According to rev-vdW-DF2, niobium rhenium sulfide (Nb3ReS8) (space group P-6m2) has a near-Fermi-level density of states (DOS, window half-width ≈ 0.4 eV) of 0.673 states/eV per atom.
At the HSE level, TiNb2Ru4Al intermetallic (space group R3m) (R3m site ordering, fraction of unlike pairs = 25%) shows a near-Fermi-level density of states (DOS, window half-width ≈ 0.4 eV) of 0.366 states/eV per atom.
At the r²SCAN level, Sc2GeSe (space group Pmmm) shows a near-Fermi-level density of states (DOS, window half-width ≈ 0.4 eV) of 0.241 states/eV per atom and an E − E(Pmmn ordering) of 7.794 meV per atom.
At the HSE level, Cu3IrCd8 intermetallic (space group Pm-3m) shows a near-Fermi-level density of states (DOS, window half-width ≈ 0.4 eV) of 0.348 states/eV per atom.